With r2SCAN, we obtain for monoclinic SiGe2C2 (Cm) a density of states within about 0.4 eV of the Fermi level of 0.106 states/eV per atom.
With PBEsol, we obtain for a (11-20) slab of rhombohedral ordered Ge0.25Si0.75 (R3m) (H-terminated 7.8 Å slab) an electron affinity of 3.54 eV.
Calculations on a (0001) slab of ilmenite-type CdSnO3 (film 20.0 angstroms in thickness) with PBE+D3 yield an electron affinity of 5.11 eV.
With TPSS, we obtain for a (001) slab of cubic LuN (Fm-3m) (film 7.0 angstroms in thickness) (remark: doubtful: it includes the strain energy of another functional's geometry) a surface energy of 1.25 J/m².
With HSE06@PBE, we obtain for monoclinic CdMgZn2O4 (Pm) a computed band gap of 2.41 eV.
Calculations on silicon on the arsenic site (site 4 of 6) in triclinic In5AlAs6 (P1) (1 of 12 replaced) with MACE-MPA-0 (machine-learned potential) yield a substitution energy of 1.16 eV.
Calculations on tetragonal TiSiO4 (I-4) with SevenNet-0 (machine-learned potential) yield an energy of mixing from SiO2 and TiO2 in the I-42d structure of -16.40 meV/atom.
As measured, SrF2 (Fm-3m) has a formation enthalpy of -1214 kJ/mol (298 K). With PET-MAD-S 1.6+D3(BJ) (machine-learned potential), we obtain for cubic SrF2 (Fm-3m) a formation energy of -4.32 eV per atom.